the complex formation step NH<sub>3</sub> + [Ga(NH<sub>3</sub>)<sub>2</sub>(H<sub>2</sub>O)<sub>4</sub>]³⁺ ⇌ [Ga(NH<sub>3</sub>)<sub>3</sub>(H<sub>2</sub>O)<sub>3</sub>]³⁺ + H<sub>2</sub>O in aqueous medium was studied in r2SCAN-D4/SMD//B3LYP-D4 with 12 explicit outer waters (remark: the same calculation in ωB97M-V/SMD missed its lab check; the method's mean absolute error on like measurements is 1.9 log units), where its log10 of the association constant at 25 °C equals 2.4.
the ligand substitution [In(H<sub>2</sub>O)<sub>6</sub>]³⁺ + SO<sub>4</sub>²⁻ → [In(SO<sub>4</sub>)(H<sub>2</sub>O)<sub>5</sub>]⁺ + H<sub>2</sub>O in water (ligand, in any protonation state: sulfate) was studied in r2SCAN-D4/SMD//B3LYP-D4 with no outer waters (remark: the same calculation in ωB97M-V/SMD missed its lab check; the method's mean absolute error on like measurements is 8.8 log units), where its log10 of the association constant at 25 °C equals 17.2.
aqueous complex formation ([Ni(H<sub>2</sub>O)<sub>6</sub>]^2+ + C<sub>7</sub>H<sub>3</sub>NO<sub>4</sub>^2- = [Ni(C<sub>7</sub>H<sub>3</sub>NO<sub>4</sub>)(H<sub>2</sub>O)<sub>3</sub>] + 3 H<sub>2</sub>O) (ligand, in any protonation state: dipicolinate) was studied in PBE0-D3(BJ)/SMD//B3LYP-D4 with no outer waters (remark: the same calculation in ωB97M-V/SMD missed its lab check; the method's mean absolute error on like measurements is 8.8 log units), where its log10 of the association constant at 25 °C equals 20.6.
Within ωB97M-V/C-PCM//B3LYP-D4 with no outer waters, aqueous complex formation ([Ca(H<sub>2</sub>O)<sub>9</sub>]^2+ + SO<sub>4</sub>^2- = [Ca(SO<sub>4</sub>)(H<sub>2</sub>O)<sub>5</sub>] + 4 H<sub>2</sub>O) (ligand, in any protonation state: sulfate) (remark: the same calculation in ωB97M-V/SMD missed its lab check) is found to have a log10 of the association constant at 25 °C of 13.9.
the stepwise complex formation equilibrium [SbF<sub>5</sub>(H<sub>2</sub>O)] + F⁻ ⇌ [SbF<sub>6</sub>]⁻ + H<sub>2</sub>O in aqueous medium was studied in LC-ωPBE-D3(BJ)/SMD//B3LYP-D4 with no outer waters (remark: the same calculation in ωB97M-V/SMD missed its lab check; the method's mean absolute error on like measurements is 8.8 log units), where its log10 of the association constant at 25 °C equals 27.4.
the aqueous equilibrium [In(H2O)6]³⁺ + C2H4N4 ⇌ [In(C2H4N4)(H2O)5]³⁺ + H2O (ligand, in any protonation state: 3-amino-1,2,4-triazole) was studied in ωB97M-V/SMD//B3LYP-D4 with 12 explicit outer waters (remark: this method missed its lab check; the method's mean absolute error on like measurements is 1.8 log units), where its log10 of the association constant at 25 °C equals 3.9 and its Δ<sub>r</sub>G⦵(25 °C) equals -22.2 kJ mol⁻¹.
the aqueous equilibrium [Bi(H2O2)(OH)(H2O)4]²⁺ + HO2⁻ ⇌ [Bi(HO2)2(H2O)4]⁺ + H2O (ligand, in any protonation state: peroxide) was studied in PBE0-D3(BJ)/SMD//B3LYP-D4 with 12 explicit outer waters (remark: the same calculation in ωB97M-V/SMD missed its lab check; the method's mean absolute error on like measurements is 2.2 log units), where its log10 of the association constant at 25 °C equals 7.5.
the reaction of [Co(H<sub>2</sub>O)<sub>6</sub>]²⁺ with N<sub>2</sub>H<sub>4</sub> in water to give [Co(N<sub>2</sub>H<sub>4</sub>)(H<sub>2</sub>O)<sub>5</sub>]²⁺ and H<sub>2</sub>O (ligand, in any protonation state: hydrazine) was studied in LC-ωPBE-D3(BJ)/SMD//B3LYP-D4 with no outer waters (remark: the same calculation in ωB97M-V/SMD missed its lab check; the method's mean absolute error on like measurements is 8.8 log units), where its log10 of the association constant at 25 °C equals 5.4.
Within ωB97M-V/SMD//B3LYP-D4 with no outer waters, the aqueous equilibrium [Ru(H2O)6]³⁺ + H2NSO3⁻ ⇌ [Ru(H2NSO3)(H2O)5]²⁺ + H2O (ligand, in any protonation state: sulfamate) (remark: this method missed its lab check; the method's mean absolute error on like measurements is 8.1 log units) is found to have a log10 of the association constant at 25 °C of 9.6 and a Δ<sub>r</sub>G⦵(25 °C) of -54.9 kJ mol⁻¹.
C<sub>5</sub>H<sub>7</sub>O<sub>2</sub>⁻ binding to [La(H<sub>2</sub>O)<sub>9</sub>]³⁺ in water to give [La(C<sub>5</sub>H<sub>7</sub>O<sub>2</sub>)(H<sub>2</sub>O)<sub>7</sub>]²⁺ with release of 2 H<sub>2</sub>O (ligand, in any protonation state: acetylacetonate) was studied in ωB97M-V/SMD//B3LYP-D4 with 12 explicit outer waters (remark: this method missed its lab check; the method's mean absolute error on like measurements is 1.8 log units), where its log10 of the association constant at 25 °C equals 7.8 and its Δ<sub>r</sub>G⦵(25 °C) equals -44.5 kJ mol⁻¹.
Within PBE0-D3(BJ)/SMD//B3LYP-D4 with no outer waters, the aqueous equilibrium [Co(H2O)6]³⁺ + C2H2N3⁻ ⇌ [Co(C2H3N3)(OH)(H2O)4]²⁺ + H2O (ligand, in any protonation state: 1,2,4-triazole) (remark: the same calculation in ωB97M-V/SMD missed its lab check; the method's mean absolute error on like measurements is 8.8 log units) is found to have a log10 of the association constant at 25 °C of 28.2.
the aqueous-phase displacement of H<sub>2</sub>O from the [InCl(H<sub>2</sub>O)<sub>5</sub>]²⁺ ion by Cl⁻ to form [InCl<sub>2</sub>(H<sub>2</sub>O)<sub>4</sub>]⁺ was studied in LC-ωPBE-D3(BJ)/SMD//B3LYP-D4 with no outer waters (remark: the same calculation in ωB97M-V/SMD missed its lab check; the method's mean absolute error on like measurements is 8.8 log units), where its log10 of the association constant at 25 °C equals 12.7.
Within ωB97M-V/SMD//B3LYP-D4 with 12 explicit outer waters plus a DLPNO-CCSD(T) correction found without them, the substitution of CHO<sub>2</sub>⁻ for H<sub>2</sub>O in aqueous [Ga(H<sub>2</sub>O)<sub>6</sub>]³⁺ to form [Ga(CHO<sub>2</sub>)(H<sub>2</sub>O)<sub>5</sub>]²⁺ (ligand, in any protonation state: formate) (remark: the same calculation in ωB97M-V/SMD missed its lab check; the method's mean absolute error on like measurements is 2.3 log units) is found to have a log10 of the association constant at 25 °C of 3.1.
C<sub>2</sub>H<sub>4</sub>NO<sub>2</sub>⁻ binding to [In(H<sub>2</sub>O)<sub>6</sub>]³⁺ in water to give [In(C<sub>2</sub>H<sub>4</sub>NO<sub>2</sub>)(H<sub>2</sub>O)<sub>4</sub>]²⁺ with release of 2 H<sub>2</sub>O (ligand, in any protonation state: acetohydroxamate) was studied in DLPNO-CCSD(T)/CBS//B3LYP-D4 plus ωB97M-V/SMD solvation with no outer waters (remark: the same calculation in ωB97M-V/SMD missed its lab check; the method's mean absolute error on like measurements is 9.5 log units), where its log10 of the association constant at 25 °C equals 24.8.
the aqueous equilibrium [Cu(H2O)6]²⁺ + CH2N5⁻ ⇌ [Cu(CH2N5)(H2O)5]⁺ + H2O (ligand, in any protonation state: 5-aminotetrazolate) was studied in r2SCAN-D4/SMD//B3LYP-D4 with no outer waters (remark: the same calculation in ωB97M-V/SMD missed its lab check; the method's mean absolute error on like measurements is 8.8 log units), where its log10 of the association constant at 25 °C equals 9.9.
the aqueous-phase displacement of H<sub>2</sub>O from the [GaCl(H<sub>2</sub>O)<sub>5</sub>]²⁺ ion by Cl⁻ to form [GaCl<sub>2</sub>(H<sub>2</sub>O)<sub>4</sub>]⁺ was studied in PBE0-D3(BJ)/SMD//B3LYP-D4 with 12 explicit outer waters (remark: the same calculation in ωB97M-V/SMD missed its lab check; the method's mean absolute error on like measurements is 2.2 log units), where its log10 of the association constant at 25 °C equals -0.3.
the aqueous equilibrium [Hg(H2O)6]²⁺ + NH2OH ⇌ [Hg(NH2OH)(H2O)5]²⁺ + H2O (ligand, in any protonation state: hydroxylamine) was studied in LC-ωPBE-D3(BJ)/SMD//B3LYP-D4 with no outer waters (remark: the same calculation in ωB97M-V/SMD missed its lab check; the method's mean absolute error on like measurements is 8.8 log units), where its log10 of the association constant at 25 °C equals 6.6.
the reaction of [Cu(H<sub>2</sub>O)<sub>6</sub>]²⁺ with C<sub>3</sub>H<sub>4</sub>N<sub>2</sub> in water to give [Cu(C<sub>3</sub>H<sub>4</sub>N<sub>2</sub>)(H<sub>2</sub>O)<sub>4</sub>]²⁺ and 2 H<sub>2</sub>O (ligand, in any protonation state: imidazole) was studied in LC-ωPBE-D3(BJ)/SMD//B3LYP-D4 with no outer waters (remark: the same calculation in ωB97M-V/SMD missed its lab check; the method's mean absolute error on like measurements is 8.8 log units), where its log10 of the association constant at 25 °C equals 8.5.
the aqueous equilibrium [Ga(H2O)6]³⁺ + C2H7NO ⇌ [Ga(C2H7NO)(H2O)4]³⁺ + 2 H2O (ligand, in any protonation state: ethanolamine) was studied in DLPNO-CCSD(T)/CBS//B3LYP-D4 plus ωB97M-V/SMD solvation with no outer waters (remark: the same calculation in ωB97M-V/SMD missed its lab check; the method's mean absolute error on like measurements is 9.5 log units), where its log10 of the association constant at 25 °C equals 11.1.
the reaction of [Cu(H<sub>2</sub>O)<sub>6</sub>]²⁺ with H<sub>3</sub>SiO<sub>4</sub>⁻ in water to give [Cu(H<sub>3</sub>SiO<sub>4</sub>)(H<sub>2</sub>O)<sub>5</sub>]⁺ and H<sub>2</sub>O (ligand, in any protonation state: silicate) was studied in PBE0-D3(BJ)/SMD//B3LYP-D4 with 12 explicit outer waters (remark: the same calculation in ωB97M-V/SMD missed its lab check; the method's mean absolute error on like measurements is 2.2 log units), where its log10 of the association constant at 25 °C equals 5.8.
Within ωB97M-V/SMD//B3LYP-D4 with no outer waters, the aqueous equilibrium [Bi(H2O)8]³⁺ + C6H5O7³⁻ ⇌ [Bi(C6H5O7)(H2O)4] + 4 H2O (ligand, in any protonation state: citrate) (remark: this method missed its lab check; the method's mean absolute error on like measurements is 8.1 log units) is found to have a log10 of the association constant at 25 °C of 32.4 and a Δ<sub>r</sub>G⦵(25 °C) of -184.8 kJ mol⁻¹.
Within ωB97M-V/SMD//B3LYP-D4 with no outer waters, the reaction of [Pb(H<sub>2</sub>O)<sub>6</sub>]²⁺ with NH<sub>3</sub> in water to give [Pb(NH<sub>3</sub>)(H<sub>2</sub>O)<sub>5</sub>]²⁺ and H<sub>2</sub>O (remark: this method missed its lab check; the method's mean absolute error on like measurements is 8.1 log units) is found to have a log10 of the association constant at 25 °C of 3.5 and a Δ<sub>r</sub>G⦵(25 °C) of -19.9 kJ mol⁻¹.
the aqueous equilibrium [Sn(H2O)5]²⁺ + C2H4O7P2⁴⁻ ⇌ [Sn(C2H4O7P2)(H2O)2]²⁻ + 3 H2O (ligand, in any protonation state: 1-hydroxyethane-1,1-diphosphonate) was studied in ωB97M-V/SMD//B3LYP-D4 with 12 explicit outer waters (remark: this method missed its lab check; the method's mean absolute error on like measurements is 1.8 log units), where its log10 of the association constant at 25 °C equals 20.7 and its Δ<sub>r</sub>G⦵(25 °C) equals -118.0 kJ mol⁻¹.
Within PBE0-D3(BJ)/SMD//B3LYP-D4 with 12 explicit outer waters, the aqueous equilibrium [CdF3(H2O)3]⁻ + F⁻ ⇌ [CdF4(H2O)2]²⁻ + H2O (remark: the same calculation in ωB97M-V/SMD missed its lab check; the method's mean absolute error on like measurements is 2.2 log units) is found to have a log10 of the association constant at 25 °C of -3.7.